First-principles data

TaWS2Se2 [P3m1] (+1.5% biaxial strain in the (0001) plane, other dimensions held) was studied in r2SCAN+rVV10, where its average nearest-neighbor distance ⟨dNN⟩ equals 2.491 Å, its shortest W nearest-neighbour distance equals 2.443 Å and its longest W–X distance (X = first-shell neighbor) equals 2.552 Å.
Within PBE, In3AlO6 [R3] (+3% shear strain between [11-20] and [0001]) is found to have an average nearest-neighbor distance ⟨dNN⟩ of 2.012 Å, a shortest In nearest-neighbour distance of 2.116 Å and a longest In–X distance (X = first-shell neighbor) of 2.341 Å.
Within r2SCAN, trigonal Sc2InN3 [P-3m1, trigonal] ((10-10) biaxial strain, ε∥ = +2%, ε⊥ = 0) is found to have an average nearest-neighbor distance ⟨dNN⟩ of 2.279 Å, a shortest N nearest-neighbour distance of 2.261 Å and a longest N–X distance (X = first-shell neighbor) of 2.355 Å.
Within PBEsol, Ga4PSb2As [Pm] (on the lattice of In4PSb2As) is found to have an average nearest-neighbor distance ⟨dNN⟩ of 2.615 Å and a ⟨d⟩ from the Ga site to its 4 NNs of 2.709 Å.
tetragonal WMoRuO9 [P4mm, tetragonal] (biaxially strained by +2% in the (110) plane) was studied in PBEsol (remark: doubtful), where its average nearest-neighbor distance ⟨dNN⟩ equals 1.856 Å, its shortest O nearest-neighbour distance equals 1.812 Å and its longest O–X distance (X = first-shell neighbor) equals 2.060 Å.
Within PBE, trigonal ordered Sn0.25Si0.25Ge0.5 [P3m1, trigonal] (+3.6% axial strain along [1-100] at fixed cross-section) is found to have an average nearest-neighbor distance ⟨dNN⟩ of 2.524 Å, a shortest Ge nearest-neighbour distance of 2.451 Å and a longest Ge–X distance (X = first-shell neighbor) of 2.698 Å.
In2GaPSb2 [Imm2] (+3.6% shear strain between [100] and [001]) was studied in PBE, where its average nearest-neighbor distance ⟨dNN⟩ equals 2.589 Å, its shortest In nearest-neighbour distance equals 2.585 Å and its longest In–X distance (X = first-shell neighbor) equals 2.866 Å.
A sheet of Ti2GeO2 (using the V2GeO2 cell parameters) was studied in PBEsol, where its average nearest-neighbor distance ⟨dNN⟩ equals 1.968 Å, its vertical height h between the lowest and highest atoms equals 6.469 Å and its ⟨d⟩ from the Ti site to its 2 NNs equals 1.786 Å.
Within PBEsol, trigonal Cd2ZnSe3 [P3m1, trigonal] ((11-20) biaxial strain, ε∥ = +1.5%, ε⊥ = 0) is found to have an average nearest-neighbor distance ⟨dNN⟩ of 2.563 Å, a shortest Zn nearest-neighbour distance of 2.469 Å and a longest Zn–X distance (X = first-shell neighbor) of 2.555 Å.
In3NPAs [Imm2] (+4.5% shear strain between [010] and [001]) was studied in PBEsol, where its average nearest-neighbor distance ⟨dNN⟩ equals 2.394 Å, its shortest As nearest-neighbour distance equals 2.565 Å and its longest As–X distance (X = first-shell neighbor) equals 2.596 Å.
Within PBE, tetragonal NbZr2CN2 [I4mm, tetragonal] (using the HfZr2CN2 cell parameters) is found to have an average nearest-neighbor distance ⟨dNN⟩ of 2.265 Å and a ⟨d⟩ from the Nb site to its 6 NNs of 2.298 Å.
A sheet of InSb3Se3Te3 was studied in PBEsol, where its average nearest-neighbor distance ⟨dNN⟩ equals 2.827 Å, its vertical height h between the lowest and highest atoms equals 7.237 Å, its lattice constant a equals 4.113 Å, its b-axis length equals 7.062 Å and its ⟨d⟩ from the In site to its 6 NNs equals 2.928 Å.
rhombohedral Zr2SiN4 [R3m, rhombohedral] (using the Ge2SiN4 cell parameters) was studied in PBEsol, where its average nearest-neighbor distance ⟨dNN⟩ equals 1.788 Å and its average distance from the Zr site to its first coordination shell equals 2.020 Å.
Within PBEsol, rhombohedral YIn3O6 [R3, rhombohedral] (using the BiIn3O6 cell parameters) is found to have an average nearest-neighbor distance ⟨dNN⟩ of 2.169 Å and a ⟨d⟩ from the Y site to its 6 NNs of 2.293 Å.
orthorhombic DyRuSi [Pnma, orthorhombic] (using the DyCoSi cell parameters) was studied in PBE, where its average nearest-neighbor distance ⟨dNN⟩ equals 2.562 Å and its ⟨d⟩ from the Ru site to its 4 NNs equals 2.430 Å.
rhombohedral HgPbO3 [R32, rhombohedral] ((0001) biaxial strain, ε∥ = +2%, ε⊥ = 0) was studied in r2SCAN, where its average nearest-neighbor distance ⟨dNN⟩ equals 2.239 Å, its shortest Hg nearest-neighbour distance equals 2.296 Å and its longest Hg–X distance (X = first-shell neighbor) equals 2.296 Å.
Within PBE, a sheet of MoSSe (+1% biaxial strain in its plane) is found to have an average nearest-neighbor distance ⟨dNN⟩ of 2.466 Å, a vertical height h between the lowest and highest atoms of 3.212 Å, a shortest S nearest-neighbour distance of 2.428 Å and a longest S–X distance (X = first-shell neighbor) of 2.428 Å.
Ga2AlN3 [Cm] (+1.5% biaxial strain in the (001) plane, other dimensions held) was studied in PBEsol, where its average nearest-neighbor distance ⟨dNN⟩ equals 1.934 Å, its shortest Ga nearest-neighbour distance equals 1.947 Å and its longest Ga–X distance (X = first-shell neighbor) equals 1.988 Å.
Within PBE, orthorhombic InAlPSb [Pmm2, orthorhombic] (shear strain of +3% between the [010] and [100] directions) is found to have an average nearest-neighbor distance ⟨dNN⟩ of 2.547 Å, a shortest Sb nearest-neighbour distance of 2.655 Å and a longest Sb–X distance (X = first-shell neighbor) of 2.789 Å.
Within PBEsol, tetragonal LiCuZr4Sb6 [I-42m, tetragonal] (-3% axial strain along [110] at fixed cross-section) is found to have an average nearest-neighbor distance ⟨dNN⟩ of 2.829 Å, a shortest Li nearest-neighbour distance of 2.725 Å and a longest Li–X distance (X = first-shell neighbor) of 3.033 Å.
monoclinic tantalum(V) oxide (Ta2O5) [Cm, monoclinic] (shear strain of +1.5% between the [010] and [001] directions) was studied in r2SCAN, where its average nearest-neighbor distance ⟨dNN⟩ equals 1.938 Å, its shortest Ta nearest-neighbour distance equals 1.861 Å and its longest Ta–X distance (X = first-shell neighbor) equals 2.337 Å.
Within PBEsol, Lu3Mn3Ga2Si [P-6] (-3% biaxial strain in the (0001) plane, other dimensions held) is found to have an average nearest-neighbor distance ⟨dNN⟩ of 2.602 Å, a shortest Lu nearest-neighbour distance of 2.771 Å and a longest Lu–X distance (X = first-shell neighbor) of 3.362 Å.
Within PBEsol, wurtzite HgTe [P63mc] (on the lattice of CdTe) is found to have an average nearest-neighbor distance ⟨dNN⟩ of 2.814 Å and a ⟨d⟩ from the Hg site to its 4 NNs of 2.816 Å.
monoclinic HfPtS4 [C2/m, monoclinic] (using the HfZrS4 cell parameters) was studied in PBE+D3(BJ), where its average nearest-neighbor distance ⟨dNN⟩ equals 2.455 Å and its ⟨d⟩ from the Pt site to its 6 NNs equals 2.434 Å.
Within PBEsol, PbSrZr2O6 [Amm2] (on the lattice of BaSrZr2O6) is found to have an average nearest-neighbor distance ⟨dNN⟩ of 2.130 Å and a ⟨d⟩ from the Pb site to its 12 NNs of 2.986 Å.
Within r2SCAN+D3(BJ), monoclinic In3GaTeSe3 [Pm, monoclinic] ((001) biaxial strain, ε∥ = -2.25%, ε⊥ = 0) is found to have an average nearest-neighbor distance ⟨dNN⟩ of 2.578 Å, a shortest Ga nearest-neighbour distance of 2.460 Å and a longest Ga–X distance (X = first-shell neighbor) of 2.619 Å.
Within PBEsol, hexagonal PdZn3 [P-6m2, hexagonal] (using the PdAg3 cell parameters) is found to have an average nearest-neighbor distance ⟨dNN⟩ of 2.713 Å and a ⟨d⟩ from the Zn site to its 12 NNs of 2.861 Å.
monoclinic PtNiGeSi [Pm, monoclinic] ((001) biaxial strain, ε∥ = +2.4%, ε⊥ = 0) was studied in PBE, where its average nearest-neighbor distance ⟨dNN⟩ equals 2.410 Å, its shortest Pt nearest-neighbour distance equals 2.454 Å and its longest Pt–X distance (X = first-shell neighbor) equals 3.028 Å.
tetragonal LuBiAl2O6 [P4/mmm, tetragonal] (using the LuYAl2O6 cell parameters) was studied in PBE, where its average nearest-neighbor distance ⟨dNN⟩ equals 1.994 Å and its ⟨d⟩ from the Bi site to its 12 NNs equals 2.634 Å.
A sheet of germanium(II) sulfide (GeS) (using the GeSe cell parameters) was studied in PBEsol, where its average nearest-neighbor distance ⟨dNN⟩ equals 2.364 Å, its vertical height h between the lowest and highest atoms equals 2.389 Å and its ⟨d⟩ from the S site to its 3 NNs equals 2.497 Å.
NiAs-type chromium(II) telluride ((0001) biaxial strain, ε∥ = -3%, ε⊥ = 0) was studied in PBEsol, where its average nearest-neighbor distance ⟨dNN⟩ equals 2.696 Å, its shortest Cr nearest-neighbour distance equals 2.696 Å and its longest Cr–X distance (X = first-shell neighbor) equals 2.953 Å.
tetragonal HfCoNiSi2 [I-4m2, tetragonal] (shear strain of +0.75% between the [100] and [001] directions) was studied in PBEsol, where its average nearest-neighbor distance ⟨dNN⟩ equals 2.352 Å, its shortest Hf nearest-neighbour distance equals 2.842 Å and its longest Hf–X distance (X = first-shell neighbor) equals 3.046 Å.